{"compound": "F-adsorbed Ir(111) (θ = 7.9 F/nm², initially adsorbate-free surface)", "system": "A = 0.76 nm² per surface cell", "method": "r²SCAN+rVV10", "remark": "from a provisional projection", "mean ICOHP of the intact back bonds to Ir before the modification (surface Ir bonded to 1 F of the added atoms) [eV]": -1.53, "mean ICOHP of the intact back bonds to Ir after the modification (surface Ir bonded to 1 F of the added atoms) [eV]": -1.45}